Computed values

Electrons in Ag2Ga2Te3S (C2) was studied in r²SCAN + SOC, where its absolute Seebeck coefficient S(T = 900 K) at doping level N = 1e+18 cm⁻³ equals -372 μV/K, its absolute Seebeck coefficient S(T = 900 K) at doping level N = 1e+19 cm⁻³ equals -194 μV/K and its absolute Seebeck coefficient S(T = 900 K) at doping level N = 1e+20 cm⁻³ equals -99 μV/K.
Electron carriers in BaGe2As2 (P4_2mc) was studied in r²SCAN + SOC (remark: The undoped crystal's own electrons and holes change the coefficient by 10 μV/K or more up to 10¹⁸ per cm³ at 600 K and up to 10¹⁹ at 900 K, and the second set's often at heavier doping and lower temperature too. Those values hang on the gap, and on giving electrons and holes the same relaxation time. r2SCAN usually makes a gap too narrow. HSE06 gives these bands a gap of 0.69 eV), where its absolute Seebeck coefficient S(T = 900 K) at doping level N = 1e+18 cm⁻³ equals -74 μV/K, its absolute Seebeck coefficient S(T = 900 K) at doping level N = 1e+19 cm⁻³ equals -314 μV/K, its absolute Seebeck coefficient S(T = 900 K) at doping level N = 1e+20 cm⁻³ equals -244 μV/K and its absolute Seebeck coefficient S(T = 900 K) at doping level N = 1e+21 cm⁻³ equals -86 μV/K.
Holes in BeAs2 (C2/c) was studied in HSE06 + SOC, where its absolute Seebeck coefficient S(T = 900 K) at doping level N = 1e+18 cm⁻³ equals 521 μV/K, its absolute Seebeck coefficient S(T = 900 K) at doping level N = 1e+19 cm⁻³ equals 396 μV/K, its absolute Seebeck coefficient S(T = 900 K) at doping level N = 1e+20 cm⁻³ equals 224 μV/K and its absolute Seebeck coefficient S(T = 900 K) at doping level N = 1e+21 cm⁻³ equals 93 μV/K.
Within HSE06 + SOC, electron carriers in Ag4(SO4)Te (P2_13) is found to have an absolute Seebeck coefficient S(T = 900 K) at doping level N = 1e+18 cm⁻³ of -500 μV/K, an absolute Seebeck coefficient S(T = 900 K) at doping level N = 1e+19 cm⁻³ of -304 μV/K and an absolute Seebeck coefficient S(T = 900 K) at doping level N = 1e+20 cm⁻³ of -131 μV/K.
Within r²SCAN + SOC, electron carriers in half-Heusler TiPtSn (F-43m) (remark: The undoped crystal's own electrons and holes change the coefficient by 10 μV/K or more up to 10¹⁸ per cm³ at 600 K and up to 10¹⁹ at 900 K, and the second set's often at heavier doping and lower temperature too. Those values hang on the gap, and on giving electrons and holes the same relaxation time) is found to have an absolute Seebeck coefficient S(T = 900 K) at doping level N = 1e+18 cm⁻³ of -71 μV/K, an absolute Seebeck coefficient S(T = 900 K) at doping level N = 1e+19 cm⁻³ of -507 μV/K, an absolute Seebeck coefficient S(T = 900 K) at doping level N = 1e+20 cm⁻³ of -424 μV/K and an absolute Seebeck coefficient S(T = 900 K) at doping level N = 1e+21 cm⁻³ of -237 μV/K.
Within HSE06 + SOC, electron carriers in SrSi2 (P4_332) is found to have an absolute Seebeck coefficient S(T = 900 K) at doping level N = 1e+18 cm⁻³ of 84 μV/K, an absolute Seebeck coefficient S(T = 900 K) at doping level N = 1e+19 cm⁻³ of 81 μV/K, an absolute Seebeck coefficient S(T = 900 K) at doping level N = 1e+20 cm⁻³ of 41 μV/K and an absolute Seebeck coefficient S(T = 900 K) at doping level N = 1e+21 cm⁻³ of -101 μV/K.
Within HSE06 + SOC, electron carriers in Al2O3 (C2/m) is found to have an absolute Seebeck coefficient S(T = 900 K) at doping level N = 1e+18 cm⁻³ of -526 μV/K, an absolute Seebeck coefficient S(T = 900 K) at doping level N = 1e+19 cm⁻³ of -330 μV/K and an absolute Seebeck coefficient S(T = 900 K) at doping level N = 1e+20 cm⁻³ of -149 μV/K.
Within HSE06 + SOC, electron carriers in zircon-type ZrSiO4 is found to have an absolute Seebeck coefficient S(T = 900 K) at doping level N = 1e+18 cm⁻³ of -858 μV/K, an absolute Seebeck coefficient S(T = 900 K) at doping level N = 1e+19 cm⁻³ of -660 μV/K, an absolute Seebeck coefficient S(T = 900 K) at doping level N = 1e+20 cm⁻³ of -461 μV/K and an absolute Seebeck coefficient S(T = 900 K) at doping level N = 1e+21 cm⁻³ of -262 μV/K.